Computed values

When an O atom (bonded to 3 Ga; 3.38 Å from the defect) at an O vacancy holding one H (charge +1; as H on metal; the missing O was bonded to 1 In and 3 Ga; nearest metals Ga at 2.1 Å, Ga at 2.1 Å, In at 2.2 Å, Ga at 2.4 Å and Ga at 3.2 Å) in In-Ga-O in the amorphous phase (In:Ga at. ratio 1:2) is calculated with r²SCAN (remark: not checked against measurements; a learned potential made the glass; without the cell's charged background, about 0.2 eV higher per unit of positive charge; with the core hole its sign may differ), the initial-state chemical shift of the O 1s binding energy from its mean in the defect-free film is 0.45 eV and the initial-state contribution to the O 1s binding energy shift, referenced to the same atom with no defect present is -0.17 eV.